Formula; Symmetry; System; Theory; Remark; Result
BaTiO3; Amm2; +3.6% shear strain between [001] and [010]; TASK; doubtful; harmonic average of the effective mass of holes over crystal directions 1.298 m₀
Hf₃O₁₈Y₄Zr₃; No. 8; -; PBEsol; -; harmonic average of the effective mass of holes over crystal directions 1.278 m₀
BaBiCuS3; Cmcm; -; HLE16; -; harmonic average of the effective mass of holes over crystal directions 3.348 m₀
alpha-quartz GeO₂; No. 152; +1.5% uniaxial strain along [1-100], other dimensions held; GLLB-SC; doubtful; harmonic average of the effective mass of holes over crystal directions 4.518 m₀
AuO₂Rh; No. 166; +1.8% shear strain between [1-100] and [0001]; r2SCAN; doubtful; harmonic average of the effective mass of holes over crystal directions 2.138 m₀
AgAlS₂; No. 160; -; PBEsol; -; "harmonic average of the effective mass of holes over crystal directions 0.631 m₀; median photon energy of the optical transitions 5.549 eV"
MgNOSc; No. 57; -; r2SCAN; doubtful; harmonic average of the effective mass of holes over crystal directions 0.512 m₀
As₄Sn₃; No. 215; -; WC; -; harmonic average of the effective mass of holes over crystal directions 0.375 m₀
Ca4AsS2Cl; I4/mmm; -; PBEsol; -; "harmonic average of the effective mass of holes over crystal directions 0.478 m₀; arithmetic mean of the Voigt and Reuss shear moduli 34.64 GPa; E_Hill 84.80 GPa; C11 124.1 GPa; C12 19.55 GPa"
C₁₈H₈B₂N₄O₄; No. 2; at 3 GPa; EV93; doubtful; harmonic average of the effective mass of holes over crystal directions 0.934 m₀
Mg₂O₆TiZr; No. 123; -; r2SCAN; doubtful; harmonic average of the effective mass of holes over crystal directions 1.625 m₀
Ag₃NbS₃Se; No. 160; -; r2SCAN; -; harmonic average of the effective mass of holes over crystal directions 0.739 m₀